When electrons in SrO in Pm-3m is calculated with HSE06 + spin-orbit coupling, the Seebeck coefficient at 300 K (doping 1e+18 per cm³) is -506 μV/K, the Seebeck coefficient at 300 K (doping 1e+19 per cm³) is -310 μV/K, the Seebeck coefficient at 300 K (doping 1e+20 per cm³) is -131 μV/K and the Seebeck coefficient at 300 K (doping 1e+21 per cm³) is -33 μV/K.
We ran r²SCAN and r²SCAN+rVV10 on Ca₆Se₅Te in C2/m and found that its electronic permittivity is 5.27, its ionic permittivity is 5.85, its refractive index is 2.30, its birefringence is 0.001, its reflectance below the gap is 0.155 and its electronic polarisability is 45.1 Å³ per formula unit.
We ran r²SCAN + spin-orbit coupling on kermesite (Sb2OS2) in P-1 and found that its undoped Seebeck coefficient with scattering by density of states (900 K) is -737 μV/K.
When Ca₂MnO₆Sb in P2₁/m is calculated with r²SCAN+U, the rms displacement along one axis at 298 K (Ca) is 0.083 Å, the rms displacement along one axis at 298 K (Mn) is 0.064 Å, the rms displacement along one axis at 298 K (Sb) is 0.053 Å and the rms displacement along one axis at 298 K (O) is 0.082 Å.